Within harmonic transition-state theory on RPBE//rev-vdW-DF2, the reaction (CH3)3CNH2* → CH3C(CH2)(CH3)NH2* + H* on Mo(110) precovered with 2.9 (CH3)3CN per nm² (1.75 nm² cell) (remark: may be too fast, as any rise to the separated fragments isn't counted) is found to have a log10(s_r) at 300 °C, with s_r the reactive sticking coefficient without blocking by the layer of -27.9.